HSEsol predicts that NiLiSb (#216) has an enthalpy of formation of -0.38 eV per atom. DFT (r2SCAN) gives Nb6Sr3F20 (#164) an enthalpy of formation of -3.31 eV per atom.